DFT results

Within PBEsol, tetragonal K2SrSnTe4 (I-42m, No. 121) (+1.5% uniaxial deformation along [100], cell otherwise fixed) is found to have an energy relative to the unstrained cell of 0.757 meV/atom and a uniaxial stress, positive in tension of 0.453 GPa.
monoclinic Cu2CdSnS2Se2 (C2, No. 5) ((001) in-plane biaxial strain of +0.75%) was studied in PET-OMAD-S (machine-learned potential), where its energy relative to the unstrained cell equals 0.655 meV/atom and its mean in-plane stress, positive in tension equals 0.603 GPa.
Within PET-OMat-S (machine-learned potential), monoclinic Sr3Al2As4 (C2/c, No. 15) ((100) in-plane biaxial strain of -0.75%) is found to have an energy relative to the unstrained cell of 0.912 meV/atom and a mean in-plane stress, positive in tension of -0.706 GPa.
cubic ordered Mg0.75Hg0.25S (P-43m, No. 215) ((110) in-plane biaxial strain of +1%) was studied in MACE-MPA-0 (machine-learned potential), where its energy relative to the unstrained cell equals 1.353 meV/atom and its mean in-plane stress, positive in tension equals 0.897 GPa.